Compound, Space group, Case, Functional, Remark, Result, measured
CuHg2GaTeS3, No. 8, -, r2SCAN, -, energy of mixing from CuHg2GaS4 and CuHg2GaTe4 in the I-42m structure 24.14 meV/atom, -
Sr4Cu2Al3, No. 12, "(110) facet, t_film = 7.8 Å", r2SCAN, -, work function 2.46 eV, -
Hf2NiGeSi, No. 12, -, PET-OMat-S (machine-learned potential), -, bulk modulus 154 GPa, -
W3ReS4Se4, No. 25, "neutral vacancy on the sulfur sublattice (VS) (next to 1 Re and 2 W), calculated in a cell of 24 atoms", rVV10, "doubtful: the average over energy may be far from the value at the Fermi level itself, and can even change the other way", density of states within about 0.4 eV of the Fermi level 0.215 states/eV per atom, -
Ag4In5, No. 12, "(100) facet, t_film = 10.0 Å", PBEsol, -, surface energy 0.64 J/m², -
CdSbO2Cl, P21/m, "(010) surface, 8.0 Å film", vdW-DF3-opt1, -, electron affinity 3.91 eV, -
In3Se4, R-3m, -, PBEsol+D3(BJ), -, calculated band gap 0.00 eV, "In3Se4 (phase not stated): optical gap = 0.55 eV (approximate, self-doped n-type)"
Mn2CoGe, No. 123, -, PBEsol, -, density of states within about 0.4 eV of the Fermi level 0.915 states/eV per atom; spin polarisation near the Fermi level -7.07 %; largest spin moment on one atom 2.210 μB, -
LaRhAl11, No. 2, -, HSE06, -, density of states within about 0.4 eV of the Fermi level 0.323 states/eV per atom, -
InGa6P3Sb4, No. 8, "neutral indium self-interstitial (In_i), supercell size: 42 atoms, reference: pure elements", r2SCAN, doubtful: a label or description may not fit the structure that was computed, defect formation energy 1.73 eV, -
NbMoSe4, No. 160, "neutral niobium-on-molybdenum antisite defect (NbMo), supercell size: 24 atoms, reference: pure elements", PET-OMat-S (machine-learned potential), doubtful: it includes the strain energy of another functional's geometry, defect formation energy -0.64 eV, -
Ta4Nb4AsP7, No. 8, "neutral tantalum-on-niobium antisite defect (TaNb) (site 3 of 4), calculated in a cell of 32 atoms", r2SCAN+SOC, -, density of states within about 0.4 eV of the Fermi level 0.181 states/eV per atom, -